Calculated properties

| Crystal | Case | Method | Remark | Result |
|---|---|---|---|---|
| gaseous InF2I⁺ | doublet, cation of: difluoroiodoindium | ωB97X-D3(BJ) | - | In-F distance (center to ligand) 1.883 Å; In-I distance 2.781 Å; F-In-F angle 151 degrees; smallest F-In-I angle 104 degrees; largest F-In-I angle 105 degrees |
| dissociative (e,2e) reaction of gas-phase TaS2 leading to neutral TaS and the S⁺ ion | - | ωB97M-V//ωB97X-D3(BJ) | not checked against measurements; a ground state's spin is unsure | thermochemical threshold energy at 0 K 15.45 eV |
| V_O–S complex near the a-Al2O3/a-InGa3Zn2O8 interface | 0.3 Å into the amorphous InGa3Zn2O8 from interface 1 | hybrid DFT (HSE06) | one site in one model; not checked against measurements | binding energy (positive if bound) relative to a free S atom (charge 0 before and after) 3.55 eV |
| vanadium on Mo's site beside a vacancy of Te in free-standing monolayer 2H-MoTe2 | - | r2SCAN+rVV10 with spin–orbit coupling | such values missed their lab check | transition level above valence band (+1/0) -0.14 eV; transition level below conduction band (+1/0) 1.17 eV; transition level relative to the vacuum level (+1/0) -5.08 eV; transition level above valence band (0/-1) 0.40 eV; transition level below conduction band (0/-1) 0.63 eV; transition level relative to the vacuum level (0/-1) -4.54 eV |
| EtOH adsorbed on hydroxylated monoclinic HfO2(001), with 7.6 bridging OH per nm² | coverage 0.95 per nm², intact | HSE06-D3//r2SCAN+rVV10 | not checked against measurements | adsorption energy (negative if bound) -1.13 eV |
| a free-standing (101) film of 8 cation layers cut from polar orthorhombic (Pca21) ZrO2 | polar axis c, with 3 × (O replaced by NH) on each face per 37 Å² cell, faces named by its polarization as cut | r2SCAN+rVV10 | not checked against measurements | energy of the crystal that it was cut from relative to the bulk monoclinic (P21/c) phase 34.8 meV per cation |
| reaction cyclo[C(CF3)CHC(CF3)OSiHO]* → SiHOC(CF3)(CHC(CF3)(O))* on Ir(211) | - | r2SCAN+rVV10//rev-vdW-DF2 | the same calculation in rev-vdW-DF2 missed its lab check | activation barrier from the adsorbed reactant 0.69 eV |
| bare NiSi (010) substrate (Pnma axes, b < a, c) | surface Si atom (bonded to 4 Ni and Si, and to C of the adsorbate; level with the adsorbate-free surface's top heavy atom) beside intact adsorbed HCOOH, coverage 0.89 per nm² | r2SCAN on r2SCAN+rVV10 geometries | the thin slab distorts; the surface is metastable, as it has a lower form | Bader charge of Si (ground state) 0.89 e; Bader charge of Si (with the core hole, counting its charge) -0.01 e |
| α-cristobalite SiO2(101) slab bearing 4.9 single silanols (≡Si-OH) per square nanometer of surface | band of the symmetric Si-O stretch of O bonded to two Si (mixed with the motion of the slab's own bonds; skeletal bend at Si bonded to C and three O; one mode per cell) at the reacting site after the step O-H* + SiPh(OMe)3 → O-SiPh(OMe)2* + MeOH, 1.6 nm² cell | DFT-PBEsol | the product may have lower forms | mean length of the stretching bonds 1.622 Å |
| Si(100)-(2×1), with one H on each dimer atom | band of the umbrella of CH3 bonded to Si (3 modes per cell) at the reacting site after the step Si-H* + SiMe3(NMe2) → Si-SiMe3* + HNMe2, 1.2 nm² cell | rev-vdW-DF2 | not checked against measurements; the product may have lower forms | infrared intensity (per cell, field normal to the surface) 5.7 km/mol |
| In-Ga-Zn oxide (amorphous, 3:1:2 metal atomic ratio) | O atom (bonded to 2 In and 1 Ga; 3.99 Å from the defect) at interstitial H (charge +1; as a hydroxyl; nearest metals Zn at 2.3 Å, Ga at 2.4 Å, Zn at 2.7 Å, In at 2.8 Å and Ga at 2.9 Å) | HSE06 on r2SCAN geometries | such values missed their lab check; a learned potential made the glass | quadrupole coupling C_Q of ¹⁷O 5.62 MHz |
| clean (110) facet of W | HfCl4 adsorbed on a full inhibitor layer of acetylacetone (enol) (bound by Hacac → C5H7O2* + ½ H2; 2.7 per nm²), 1.48 nm² cell | transition-state theory on optB88-vdW//r2SCAN+rVV10 | not checked against measurements; with estimated vibrations | log10 of the rate constant of molecular desorption in s⁻¹ (150 °C) 12.1; log10 of the rate constant of molecular desorption in s⁻¹ (250 °C) 13.0 |